Formula & Space group & Theory & Cell volume per atom [Å3/atom] \\
\hline
Bi$_2$Sb$_4$O$_8$S & #2 & SevenNet-0 (machine-learned potential) & 20.2 \\